First-principles data

formula & system & theory & remark & result \\
\hline
layered hexagonal (held flat) Al0.75Sc0.25N with B on 2.08% of the cation sites & stress-free, one quasi-random Al35Sc12BN48 cell & HSE06 on r2SCAN+rVV10 geometries & this method missed its lab check & computed bandgap energy (counting any defect levels) 2.99 eV \\
perovskite-type BaTiO$_{3}$ with 1 Ti atom and 2 O atoms removed from a cell of 8 formula units & stress-free Cm structure, most stable atomic arrangement found & DD-PBE0 on r2SCAN+rVV10 geometries & not checked against measurements & computed bandgap energy 3.72 eV \\